Simulation summary

When cubic F6GeK2(111) (d_slab = 14.2 Å) is calculated with DFT-LDA, the electron affinity is 2.0 eV.
When Mg3MnO4(100) [I4/mmm] (d_slab = 6.4 Å) is calculated with DFT (PBEsol) (remark: not the ground state), the electron affinity is 1.9 eV.
We ran DFT (PBEsol) on AlIn4N5(010) [Cm] (d_slab = 5.1 Å) and found that its electron affinity is 4.6 eV.
We ran HSE06 hybrid DFT on the (11-20) surface of Ga2Al2NP3 [R3m] (7.3 Å film) and found that its electron affinity is 3.7 eV.
We ran HSE12s on the (001) surface of KNO2 [P21/c] (10.1 Å film) and found that its electron affinity is 1.6 eV.
We ran HSE06 hybrid DFT on BaCuFSe(100) [P4/nmm] (d_slab = 4.2 Å) and found that its electron affinity is 2.4 eV.
When LiNaSe2Zn(010) [C2/m] (d_slab = 8.1 Å) is calculated with DFT (PBEsol), the electron affinity is 3.0 eV.
When an atomically thin sheet of ISY [Pmmn] (1 monolayer) is calculated with rVV10, the electron affinity is 4.0 eV.
When an atomically thin sheet of In4SSe3 [Pm] (2-layer) is calculated with rVV10 (remark: doubtful), the electron affinity is 5.1 eV.
When S3Sc2(001) [Fddd] (d_slab = 5.5 Å) is calculated with DFT (PBEsol), the electron affinity is 3.9 eV.
When Al2Ga2InP5(010) [Cm] (d_slab = 7.8 Å) is calculated with DFT (PBEsol), the electron affinity is 4.3 eV.
When an atomically thin sheet of Bi2GaSbTe6 [Pm] (2-layer) is calculated with r2SCAN+rVV10+SOC (remark: doubtful), the electron affinity is 4.9 eV.
We ran r2SCAN meta-GGA on Pb4SSe3(010) [C2/m] (d_slab = 8.6 Å) and found that its electron affinity is 3.3 eV.
When CsMo2O8V(10-10) [P-3m1] (d_slab = 14.7 Å) is calculated with r2SCAN meta-GGA, the electron affinity is 3.8 eV.
When double perovskite La2O6PtZn(010) (d_slab = 8.6 Å) is calculated with DFT (PBEsol), the electron affinity is 4.8 eV.
We ran DFT (PBEsol) on PbSe5Sr4(100) [I4/m] (d_slab = 4.9 Å) and found that its electron affinity is 3.3 eV.